Computed values

[DFT-HSE06] Pb3TeO4I2 (Amm2), (010) surface, 11.4 Å film: electron affinity = 4.00 eV
[DFT-PBEsol] BiAsSe (Pnma), (110) surface, 7.0 Å film: electron affinity = 4.35 eV
[HISS] CuCoS₂(112̄0) (R3̄m, #166), 14.9 Å film: electron affinity = 4.72 eV
[HISS] CdI2 (R-3m), sheet, 1 layer: electron affinity = 3.52 eV
[DFT-HSE06] K6AsBi (P-6m2), (11-20) surface, 14.9 Å film: electron affinity = 2.47 eV
[DFT-r2SCAN] In₃AsS₃(010) (Cm, #8), 8.1 Å film: electron affinity = 4.31 eV
[r2SCAN+SOC] CsRbTlSb(010) (Imm2, #44), 12.4 Å film: electron affinity = 1.46 eV
[DFT-r2SCAN] RbAgO2 (C2/c), (100) surface, 16.3 Å film: electron affinity = 4.50 eV